Calculated properties

formula; symmetry; functional; R(450 nm) [%]; R(550 nm) [%]; R(633 nm) [%]; R(650 nm) [%]
NdTe2; P4/nmm; r²SCAN+rVV10; 37; 25; 27; 28
CuPt₂Fe; R-3m; DFT (r2SCAN); 57; 62; 67; 68
SnFe₃Ta₂; P6₃/mmc; DFT (r2SCAN); 51; 55; 53; 54
InLaSb₂; P4/mmm; r²SCAN+rVV10; 55; 60; 67; 69
Ag₅PdMg₆; P2/m; DFT (r2SCAN); 77; 66; 69; 71
Au₂PdSr₅; I4/mcm; DFT (r2SCAN); 43; 62; 66; 68
Zr5Ni2Ir; I4/mcm; DFT (r2SCAN); 52; 55; 58; 58
AgI₂Br₄; P1; r²SCAN+rVV10; 27; 27; 30; 32
Al₃PtIrNiZr₃; P-6; DFT (r2SCAN); 51; 57; 54; 54
SnCoTcHf; F-43m; DFT (r2SCAN); 42; 48; 53; 52
Al₂ZnAu₄Sc; R-3m; DFT (r2SCAN); 57; 58; 64; 65
Al₄Mg₄Y₅; I4/m; DFT (r2SCAN); 51; 51; 54; 55
NiFe₃; P4/mmm; DFT (r2SCAN); 54; 55; 56; 57
In₅ScY₄; P4/mmm; DFT (r2SCAN); 60; 58; 60; 60
Al₁₁PdSr; C2/m; DFT (r2SCAN); 78; 77; 77; 78
PtIr₃La₂Si₄; P-4m2; DFT (r2SCAN); 36; 44; 54; 57